Calculated properties

Q: What does GGA-PBE give for Ca4PSbO in I4mm (+1.6% biaxial strain in the (001) plane)?
A: The volume is 25 Å³ per atom.